Computed values

Within r²SCAN on HSE06 geometries, the Cd$_{\mathrm{Sn}}$ defect in tetragonal rutile SnO$_{2}$ (charge +1, spin 3/2, about C1 symmetry, nucleus: Sn with 6 O at 1.99 to 2.12 Å, 2.12 Å from the atom with the most spin) (remark: the isotropic part lacks core polarization) is found to have an isotropic ¹¹⁹Sn hyperfine coupling constant A$_{iso}$ of 59.0 MHz and an anisotropic ¹¹⁹Sn hyperfine coupling constant b (A∥ = a + 2b) of 1.36 MHz.
RuSi (Pm-3m) (in tension along [211], other stresses relaxed) was studied in r2SCAN (remark: past the first instability in r2SCAN), where its σ$_{true}$ at 7.5% tensile strain equals 16.0 GPa, its σ$_{true}$ at 10% tensile strain equals 19.3 GPa, its σ$_{true}$ at 12.5% tensile strain equals 21.3 GPa, its σ$_{true}$ at 15% tensile strain equals 22.4 GPa, its σ$_{true}$ at 17.5% tensile strain equals 23.1 GPa and its σ$_{true}$ at 20% tensile strain equals 23.2 GPa.
The Ag$_{\mathrm{i}}$ defect in bromellite (BeO) was studied in DD-RSH-CAM (remark: a lower state may be missing; the carriers may be the host's own; a charge may not be stable; a further charge may be stable; this method missed its lab check), where its highest stable charge state equals 3 e.
The Be$_{\mathrm{Ga}}$–V$_{\mathrm{As}}$ pair in zinc-blende GaAs (F$\bar{4}$3m) (q = +2) was studied in r2SCAN, where its mean Bader charge on 3 As atoms at 2.8 Å from the defect centre equals -1.02 e, its mean Bader charge on 3 Ga atoms at 3.8 Å from the defect centre equals 0.61 e, its mean Bader charge on 6 Ga atoms at 4.1 Å from the defect centre equals 0.68 e, its mean Bader charge on 2 As atoms at 4.3 Å from the defect centre equals -0.65 e, its mean Bader charge on 3 Ga atoms at 4.8 Å from the defect centre equals 0.67 e and its mean Bader charge on 3 As atoms at 5.4 Å from the defect centre equals -0.66 e.
Within harmonic transition-state theory on optB88-vdW//rev-vdW-DF2, CH$_{3}$OH* → CH$_{2}$OH* + H* on Ir(111) precovered with 3.9 CO/nm² (lateral cell area: 1.03 nm²) (remark: the same calculation in rev-vdW-DF2 missed its lab check on clean surfaces' barriers; any barrier to entering the layer is left out) is found to have a log10 of the probability of reaction per impinging gas molecule at 300 °C, provided the layer does not block it of -6.7.
The Au$_{\mathrm{Si}}$–Li$_{\mathrm{i}}$ pair in diamond cubic Si (Fd$\bar{3}$m) (charge +1, spin 3/2, about C3v symmetry, nucleus: Si with 4 Si at 2.34 to 2.40 Å and 1 Li at 2.45 Å, 4.02 Å from the atom with the most spin, mean of 3 alike) was studied in r²SCAN on HSE06 geometries (remark: the ground state is unsure), where its net unpaired spin inside the atomic Voronoi polyhedron equals 0.042 electrons.
An Al atom (in AlClHO; bonded to O and Cl, and to 2 O of the surface) of the adsorbed product of the step O-AlCl2* + H2O → O-AlCl(OH)* + HCl (earlier: AlCl3 monomer binds at O-H and loses Cl as HCl) on hydroxylated (0001) slab of hexagonal La$_{2}$O$_{3}$ (OH coverage: 10.0 nm⁻²) (θ = 0.83 nm⁻²) was studied in r²SCAN ΔSCF on r²SCAN+rVV10 geometries (remark: not checked against measurements; one of several forms of this termination; the surface is metastable, as it has a lower form; the product may have lower forms; a little less sure, as it converged slowly), where its Al 2p3/2 CLS relative to Al coordinated to 3 Cl in an isolated AlCl$_{3}$ molecule equals -5.16 eV and its core-hole screening part of the Al 2p3/2 CLS relative to Al coordinated to 3 Cl in an isolated AlCl$_{3}$ molecule equals -0.96 eV.
The reaction O-AlMe2* + glycol → O-AlMe(OCH2CH2OH)* + CH4 (co-reactant's ligand exchange; following O-H* + AlMe3 → O-AlMe2* + CH4; the grafted Al is bonded to one O and one OH of the surface) on α-cristobalite SiO2(101) with 4.9 single silanols per nm² (1.63 nm² cell) was studied in HSE06-D3(BJ)//r²SCAN+rVV10, where its slab ε$_{LUMO}$ referenced to the vacuum level (after the step, any evolved gas removed) equals -1.05 eV.